- Ga2O3, (100) film, about 12 Å thick, with In for the outermost Ga: SCAN electron affinity 4.60 eV
- Ga5P3As2 in R3m, (11-20) facet, 4.0 Å film: PBE0 electron affinity 3.10 eV
- rock-salt PbSe in Fm-3m, (110) surface, 4.4 Å film: HSE06@PBE electron affinity 3.04 eV; vs experimental value: PbSe (Fm-3m): electron affinity = 4.2 eV
- Nb2HfO6 in P42/mnm, (001) facet, 4.5 Å film: PBEsol electron affinity 3.10 eV
- ferroelectric LiTaO3, (11-20) facet, 10.4 Å film: PBE electron affinity 3.12 eV
- Cd2HgCl6 in C2/m, nanosheet, 2 layers: PBE+D3(BJ) electron affinity 4.93 eV
- Ba3Zn2As4 in C2/m, (010) facet, 9.0 Å film: PBE electron affinity 2.89 eV
- Rh2O3(II)-type Al2O3, (100) facet, 3.5 Å film: PBE electron affinity 3.11 eV; vs experimental value: Al2O3 (amorphous): electron affinity = 3 eV
- AgInTe2 in I-42d, (110) surface, 9.1 Å film: HSE06@PBE electron affinity 3.89 eV
- SiSe2 in I-42d, (110) surface, 8.0 Å film: r2SCAN electron affinity 4.31 eV
- InGaN2 in Cm, (010) facet, 5.0 Å film: HSE06@PBE electron affinity 4.53 eV
- ReAg2Cl6 in R-3, sheet, 1 layer: r2SCAN+rVV10 electron affinity 5.28 eV
- Nb2O5 in Pmmn, (010) facet, 6.4 Å film: HSE06@PBE electron affinity 3.26 eV; vs experimental value: Nb2O5 (phase not stated): electron affinity = 4.25 eV (from conduction band minimum versus vacuum)
- MgSiO3 in C2/m, (100) facet, 20.7 Å film: PBEsol electron affinity 3.27 eV
- In2NP in P3m1, (11-20) surface, 9.7 Å film: PW91 electron affinity 4.69 eV
- Na2HgO2, thin (110)-oriented layer, about 7 Å thick, with Pb for the outermost Hg: PBE electron affinity 2.98 eV